Calculated properties

With PBEsol, we obtain for ScAlN2 in R-3m a total (electronic + ionic) dielectric constant of 31.